First-principles data

hybrid DFT (HSE06) run on HgZnCdSSe2 [P1] finished: calculated energy gap = 1.23 eV
HISS+SOC run on AsSe2 [C2/m], sheet, 1 layer finished: calculated energy gap = 1.65 eV
SCAN+rVV10 run on HfPt2S3Se3 [Cm], 2D sheet, 2-layer finished: calculated energy gap = 0.76 eV
hybrid DFT (HSE06) run on TiTa (001) [P4/nmm], 6.4 Å thick finished: calculated energy gap = 0.00 eV
hybrid DFT (HSE06) run on CaPd2InGa [P4/nmm], (100) surface, 8.7 Å film finished: calculated energy gap = 0.00 eV
hybrid DFT (HSE06) run on Y3Sb2Te (10-10) [P-3m1], 11.2 Å thick finished: calculated energy gap = 0.00 eV
hybrid DFT (HSE06) run on In2ZrF6 (010) [C2/m], 11.6 Å thick finished: calculated energy gap = 3.91 eV
HISS run on Ge5S2SeTe2 (010) [Cm], 5.9 Å thick finished: calculated energy gap = 0.56 eV
HISS+SOC run on Cd2Zn2Se3Te (11-20) [R3m], 6.3 Å thick finished: calculated energy gap = 2.60 eV
hybrid DFT (HSE06) run on HfAuAg, slab model of the (110) surface, thickness ≈ 8 Å, Hg substituted for the outermost Ag finished: calculated energy gap = 0.00 eV
DFT-PBEsol run on Sc4AgZn2Al [R-3m], (10-10) surface, 5.5 Å film finished: calculated energy gap = 0.00 eV
hybrid DFT (HSE06) run on Sc3Ru2NiSn3 [P-62m], (10-10) surface, 6.4 Å film finished: calculated energy gap = 0.00 eV
DFT-PBEsol run on LaPdGa2Si (100) [Imm2], 6.3 Å thick finished: calculated energy gap = 0.00 eV
SCAN run on K4AuCuAsP [Cm] finished: calculated energy gap = 1.24 eV
hybrid DFT (HSE06) run on MgGa5 (100) [C2/m], 9.1 Å thick finished: calculated energy gap = 0.00 eV
hybrid DFT (HSE06) run on Al3As2Sb [P63mc] finished: calculated energy gap = 1.40 eV
HSEsol run on Pt5In [C2/m], (010) surface, 8.5 Å film finished: calculated energy gap = 0.00 eV
MS0 run on L12 TiPd3 finished: calculated energy gap = 0.00 eV
HISS run on MoAl2Cu3 [C2] finished: calculated energy gap = 0.00 eV
hybrid DFT (HSE06) run on In6GaBi2 [C2/m] finished: calculated energy gap = 0.00 eV
hybrid DFT (HSE06) run on Ru3Rh (100) [Imm2], 8.1 Å thick finished: calculated energy gap = 0.00 eV
DFT (r2SCAN) run on MgHg2S3 (100) [Cmc21], 18.4 Å thick finished: calculated energy gap = 1.53 eV
DFT (r2SCAN) run on Mg2Ga [P-62m], (10-10) surface, 14.0 Å film finished: calculated energy gap = 0.00 eV
hybrid DFT (HSE06) run on PtAg (0001) [P-3m1], 9.5 Å thick finished: calculated energy gap = 0.00 eV